{"compound": "orthorhombic TaHfMg", "space_group": "Cmme, orthorhombic", "method": "r2SCAN", "minimum Ta–Ta interatomic distance [Å]": 2.79, "nearest-neighbour Hf–Ta distance [Å]": 2.89, "minimum Mg–Mg interatomic distance [Å]": 2.98}
{"compound": "NaCrGeS3", "space_group": "P21/m", "method": "r2SCAN+rVV10", "hull distance [meV atom⁻¹]": 12, "cohesive energy Ec [eV/atom]": 3.97, "density [g cm⁻³]": 3.40}
{"compound": "tetragonal In₂Cu₄TiSc", "space_group": "P4/mmm, tetragonal", "method": "r2SCAN", "theoretical bandgap [eV]": 0.00}
{"compound": "monoclinic Y₄PSeS₂", "space_group": "P2/m, monoclinic", "method": "r2SCAN", "intraband plasma frequency [eV]": 4.61, "rms band velocity at the Fermi level [×10⁵ m/s]": 7.06, "ρ·λ [×10⁻¹⁶ Ω m²]": 17.2, "smallest principal plasma frequency [eV]": 3.89, "ħω_p (max) [eV]": 4.98, "resistivity × MFP along the best axis [×10⁻¹⁶ Ω m²]": 15.1}
{"compound": "orthorhombic Pt₈Y₂B", "space_group": "Amm2, orthorhombic", "method": "r2SCAN", "theoretical bandgap [eV]": 0.00}
{"compound": "tetragonal CuNi₄La₂Sb₃", "space_group": "P-4m2, tetragonal", "method": "r2SCAN", "mean atomic volume [Å^3/atom]": 19.1}
{"compound": "orthorhombic Sn₃PdBa₂", "space_group": "Fmmm, orthorhombic", "method": "r2SCAN", "mean atoms-in-molecules (AIM) charge on Ba [e]": 1.30, "mean atoms-in-molecules (AIM) charge on Pd [e]": -0.89, "mean atoms-in-molecules (AIM) charge on Sn [e]": -0.57}
{"compound": "orthorhombic CuLaAs₂", "space_group": "Fmm2, orthorhombic", "method": "r2SCAN", "free-carrier plasma energy without interband screening [eV]": 3.48, "unscreened plasma energy (minimum over polarisation directions) [eV]": 0.79, "lowest plasmon energy [eV]": 14.99, "αs (opaque sample) [%]": 53, "T_vis of a 10 nm film [%]": 26, "hyperbolic window width [eV]": 0.53}
{"compound": "Mg14HfZr", "space_group": "Pm", "method": "r2SCAN", "11 component of the elastic stiffness tensor in Voigt notation [GPa]": 102, "12 component of the elastic stiffness tensor in Voigt notation [GPa]": 19.0, "13 component of the elastic stiffness tensor in Voigt notation [GPa]": 17.0, "22 component of the elastic stiffness tensor in Voigt notation [GPa]": 96.1, "23 component of the elastic stiffness tensor in Voigt notation [GPa]": 26.3, "33 component of the elastic stiffness tensor in Voigt notation [GPa]": 96.3}
{"compound": "orthorhombic ZnAg₄Ca", "space_group": "Pmma, orthorhombic", "method": "r2SCAN", "real part of the dielectric constant at a wavelength of 633 nm": -18, "imaginary relative permittivity (2nk) at 633 nm": 9.2}
{"compound": "orthorhombic NiCoW", "space_group": "Imm2, orthorhombic", "method": "r2SCAN", "density of states at the Fermi energy including spin-orbit interaction [per eV per atom]": 0.28, "cohesive energy Ec including the spin-orbit interaction [eV/atom]": 5.52}
{"compound": "bixbyite-type terbium(III) oxide", "method": "r2SCAN", "effective mass of electrons [m_e]": 0.52}